DFT results

Formula	Space group	Theory	Remark	ΔE_f [eV/atom]
ScAgNa2F6	No. 225	PBE	doubtful: it includes the strain energy of another functional's geometry	-2.7